DFT results

| Formula | Space group | Theory | Result |
|---|---|---|---|
| intermetallic ScFePt2 | P4/mmm | r²SCAN | sizes of spin moments (with spin-orbit coupling, Fe) 3.05 μB |
| RhPd6Pt | P4/mmm | r²SCAN | magnetisation 0.38 T; spin polarisation at Fermi level -45 % |
| intermetallic MgRhSn | F-43m | r²SCAN | reflectance (450 nm) 51 %; reflectance (550 nm) 58 %; reflectance (633 nm) 63 %; reflectance (650 nm) 65 % |
| intermetallic Ba3Ga4Sn7 | C2/m | r²SCAN | mean Bader charge (Ba) 1.23 e; mean Bader charge (Ga) -0.27 e; mean Bader charge (Sn) -0.37 e |
| C7H13NO2S2 | P21 | r2SCAN+rVV10 | mean Bader basin volume (C) 7.7 Å³; mean Bader basin volume (H) 5.6 Å³; mean Bader basin volume (O) 17.1 Å³; mean Bader basin volume (N) 9.1 Å³; mean Bader basin volume (S) 24.0 Å³ |
| intermetallic Ti4TaZn3 | P4/mmm | r²SCAN | volume 16 Å³/atom |
| Cs2NaMn(CN)6 | P21/c | r²SCAN | effective density of valence states at 300 K 2.7e+20 per cm³; distance to the next valence band of its spin 0.00 eV; distance to the valence top of the other spin 1.13 eV |
| Ta7Nb2 | P-3m1 | r²SCAN | volume 18 Å³/atom |
| NH3SO3 | Pbca | r2SCAN+rVV10 | electron mass (along c) 0.53 m_e; electron mass (along a) 0.54 m_e; electron mass (along b) 0.55 m_e |
| La2ZrN2Te2 | I4/mmm | r²SCAN | bulk over shear modulus 1.32; longitudinal sound speed 4.40 km/s; transverse sound speed 2.70 km/s; mean sound speed 2.98 km/s; Debye temperature 312 K; minimum lattice thermal conductivity 0.67 W/(m K) |
| intermetallic Ni4Zn3Sn | I4/mmm | r²SCAN | mean Bader basin volume (Ni) 12.4 Å³; mean Bader basin volume (Zn) 11.5 Å³; mean Bader basin volume (Sn) 16.1 Å³ |
| RuIr3Cu2B3 | Amm2 | r²SCAN | states at Fermi level with spin-orbit coupling 0.45 per eV per atom; cohesive energy with spin-orbit coupling 5.93 eV/atom |
| Mg2Ir | Cmcm | r²SCAN | elastic constant (C11) 163 GPa; elastic constant (C12) 98.7 GPa; elastic constant (C13) 70.4 GPa; elastic constant (C22) 188 GPa; elastic constant (C23) 45.3 GPa; elastic constant (C33) 203 GPa |
| lithium palladium indium fluoride (LiPdInF6) | P4_2nm | r2SCAN shifted to the HSE06 gap | refractive index at 589 nm (across c) 1.56; refractive index at 589 nm (along c) 1.59 |
| intermetallic Ba3Zn9Al2 | Immm | r²SCAN | shear modulus 17.9 GPa; Young's modulus 46.6 GPa; Poisson ratio 0.30; density 5.46 g/cm³; hydrostatic bulk modulus 34.7 GPa; universal anisotropy index 2.2 |
| hafnium tantalum cobalt hydride (HfTaCo2H6) | Amm2 | r²SCAN | states at the Fermi level 0.23 per eV per atom |